YTiB4 [Pmma, #51], 2 + 2 superlattice | MS2 | density of states within about 0.4 eV of the Fermi energy: 0.249 states/eV per atom
Pd3Zn [R-3m] | r²SCAN+SOC | density of states within about 0.4 eV of the Fermi energy: 0.829 states/eV per atom
Ti3TaGe2 [P2/m] | DFT (LDA) | density of states within about 0.4 eV of the Fermi energy: 0.785 states/eV per atom
AuPd2 [Fm-3m, #225] | rev-vdW-DF2 | density of states within about 0.4 eV of the Fermi energy: 1.803 states/eV per atom
ordered LaP0.5Sb0.5 [R-3m, #166] | DFT-PBEsol | density of states within about 0.4 eV of the Fermi energy: 0.252 states/eV per atom | maximum zone-centre phonon frequency ω_max of the modelled cell: 220.1 cm⁻¹
Sr2Au2Sn [C2/m, #12] | DFT-PBEsol | density of states within about 0.4 eV of the Fermi energy: 0.354 states/eV per atom | maximum zone-centre phonon frequency ω_max of the modelled cell: 141.5 cm⁻¹
Sc2Ag2AlIn [Pm] | DFT-r2SCAN | density of states within about 0.4 eV of the Fermi energy: 0.638 states/eV per atom | maximum zone-centre phonon frequency ω_max of the modelled cell: 275.8 cm⁻¹ | energy of mixing ΔE_mix (reference states: ScAgIn and ScAgAl, both in space group P-6m2): 12.52 meV/atom
Hf2NbSe6 [R-3, #148] | HSE06+D3(BJ) | density of states within about 0.4 eV of the Fermi energy: 0.341 states/eV per atom
dipalladium silicide (Pd2Si) [P4/nmm, #129] | DFT (LDA) | density of states within about 0.4 eV of the Fermi energy: 0.183 states/eV per atom
Zr4S3Se2Te3 [P3m1, #156], on the lattice of Mo4S3Se2Te3 | SCAN | density of states within about 0.4 eV of the Fermi energy: 0.563 states/eV per atom
PdAl2 [Fm-3m, #225] | DFT-HSE06 | density of states within about 0.4 eV of the Fermi energy: 0.356 states/eV per atom
antiperovskite Mn3ZnN | DFT-r2SCAN (remark: doubtful: two programs disagree under PBEsol) | density of states within about 0.4 eV of the Fermi energy: 0.376 states/eV per atom | largest atomic spin magnetic moment: 3.257 Bohr magnetons; vs experimental value: ordered moment = 0.617 μB (cubic, for Mn, 4.2 K, Mn I site)
La2Ni2ON3 [Fmmm, #69] | GAM | density of states within about 0.4 eV of the Fermi energy: 0.863 states/eV per atom
ordered PdAl0.75Ga0.25 [Im-3m, #229] | MS-PBEl | density of states within about 0.4 eV of the Fermi energy: 0.307 states/eV per atom | energy of mixing ΔE_mix (reference states: PdAl and PdGa, both in space group Pm-3m): 0.165 meV/atom
Ti2CuAl9 [P-3m1, #164] | DFT-PBEsol | density of states within about 0.4 eV of the Fermi energy: 0.420 states/eV per atom | Voigt–Reuss–Hill shear modulus: 68.22 GPa | modulus of elasticity (Hill average): 169.1 GPa | elastic stiffness c11: 218.6 GPa | elastic stiffness c12: 65.54 GPa | elastic stiffness c13: 50.52 GPa
La3Cd2Sn2 [Immm, #71] | rev-vdW-DF2 | density of states within about 0.4 eV of the Fermi energy: 0.899 states/eV per atom
hafnium monoboride (HfB) [P21/m, #11] | r²SCAN+SOC | density of states within about 0.4 eV of the Fermi energy: 0.466 states/eV per atom
LaPtSn [P-6m2, #187] | DFT-PBEsol | density of states within about 0.4 eV of the Fermi energy: 0.553 states/eV per atom | maximum zone-centre phonon frequency ω_max of the modelled cell: 188.8 cm⁻¹
NbSnO4 [P213, #198] | DFT-r2SCAN | density of states within about 0.4 eV of the Fermi energy: 0.199 states/eV per atom
W2Nb2GeSi7 [P4mm, #99] | SOGGA11 | density of states within about 0.4 eV of the Fermi energy: 0.266 states/eV per atom
Pd6AgAu3Sn2 [Cm] | AM05 | density of states within about 0.4 eV of the Fermi energy: 0.323 states/eV per atom
Hf3Ta2NbC6 [P-3m1, #164], on the lattice of Ti3Ta2NbC6 | mBEEF | density of states within about 0.4 eV of the Fermi energy: 0.245 states/eV per atom
AgSe [C2/m, #12] | DFT (LDA) (remark: doubtful: it relaxed to a cell whose proportions differ from the given one's by over 8%) | density of states within about 0.4 eV of the Fermi energy: 0.493 states/eV per atom
MoCo4Rh2Ga [P4/mmm, #123] | DFT (LDA) | density of states within about 0.4 eV of the Fermi energy: 1.172 states/eV per atom